DFT results

clean Mo(110), reaction Al(iBu)3 → Al(iBu)2* + iBu* (Al(iBu)3 = triisobutylaluminium), 1.54 nm² surface unit cell | r²SCAN+rVV10 (remark: not checked against measurements) | adsorbed-product state energy with respect to the isolated reactants -3.68 eV
a-SiO2 with 4.1 OH/nm², reaction O-H* + O-ZnMe* → (O)2Zn* + CH4 (later ligand exchange; following O-H* + ZnMe2 → O-ZnMe* + CH4; the grafted Zn is bonded to one O of the surface), surface cell area 1.45 nm² | HSE06-D3(BJ)//r²SCAN+rVV10 (remark: not checked against measurements; may be largely strain; one patch of a glass that a learned potential made) | net reaction energy to the desorbed, separated products 0.13 eV | energy of reaction to the adsorbed products (desorption not included) -0.02 eV | E_des (product) 0.15 eV
the reaction SiH2Br* → SiHBr* + H* on Si-terminated C49-TiSi2(021) (axes a < c < b) | r²SCAN+rVV10//rev-vdW-DF2 (remark: not checked against measurements) | reaction energy E_rxn, non-interacting separate adsorbates -0.29 eV
the reaction Al(CH3)3I* → Al(CH3)3* + I* on Al-terminated Al3Ti(110) | rev-vdW-DF2 (remark: this method puts whole depositions too far uphill) | reaction energy E_rxn, non-interacting separate adsorbates -0.37 eV
reaction cymene* → cyclo[C(CH(CH3)2)CHCHC(CH2)CHCH]* + H* on Ru(0001), cymene: p-cymene | r²SCAN+rVV10//rev-vdW-DF2 (remark: not checked against measurements) | reaction energy E_rxn, non-interacting separate adsorbates -0.63 eV
the reaction CH3C(N)CHO* → CH3C(CH)N* + O* on Cu(111) | r²SCAN+rVV10//rev-vdW-DF2 (remark: not checked against measurements) | reaction energy E_rxn, non-interacting separate adsorbates 0.64 eV
reaction of adsorbed CH with adsorbed O to form adsorbed OH and adsorbed C on Ir(111) | optB88-vdW//rev-vdW-DF2 (remark: not checked against measurements) | reaction energy E_rxn, non-interacting separate adsorbates 0.75 eV
Si(111), with one H on each top Si atom, etch step (*Si)GeH(OH)2 → *SiH + Ge(OH)2(g) (Ge(OH)2 leaving), 1.15 nm² cell | RPBE//r²SCAN+rVV10 (remark: r2SCAN+rVV10 missed its lab check on desorption) | energy change of reaction through to fully separated products -0.01 eV | reaction energy of the product desorption step -0.11 eV
CH3NHCHCH2(ads) → CH3NHCCH2(ads) + H(ads) on the Rh(111) surface | r²SCAN+rVV10//rev-vdW-DF2 (remark: not checked against measurements; the slab's lower magnetic state isn't used) | reaction energy E_rxn, non-interacting separate adsorbates -0.09 eV
CH2CCC* → CH2C* + C2* on Ni/Si-terminated NiSi(111) | RPBE//rev-vdW-DF2 (remark: not checked against measurements) | reaction energy E_rxn, non-interacting separate adsorbates 0.43 eV
H-terminated Si(001)-(2×1), reaction Cl(g) + H* → HCl(g) (abstraction by a radical) at a surface Ge atom next to Ge, surface cell area 2.36 nm² | rev-vdW-DF2//r²SCAN+rVV10 (remark: not checked against measurements) | ΔE_rxn from the separated reactants to the separated products -1.46 eV | pre-desorption reaction energy, from separated reactants to adsorbed products -1.68 eV | E_des (product) 0.22 eV
TiN(100) (clean surface), reaction phenol → C6H5O* + H* (by C-H scission, with the H going to the surface's N), 1.16 nm² surface unit cell | r²SCAN+rVV10 (remark: not checked against measurements) | adsorbed-product state energy with respect to the isolated reactants -0.02 eV